Calculated properties

At the DFT-r2SCAN level, hexagonal B6Hf2Nb (P6/mmm) shows a volume of 10 Å³ per atom. According to DFT-r2SCAN, tetragonal Ag4BaCa3F4Se2Te2 (I4mm) has a volume of 21 Å³ per atom. According to MACE-MPA-0 (machine-learned potential), tetragonal Co2Ni2Pd (I4/mmm) has a volume of 12 Å³ per atom. At the DFT-PBEsol level, hexagonal Al6FeGe2 (P-62m) shows a volume of 16 Å³ per atom.